First-principles data

- Nowotny–Juza lithium zinc arsenide: MACE-MPA-0 (machine-learned potential) lowest ω_opt(Γ) (< 0 if imaginary) 162.7 1/cm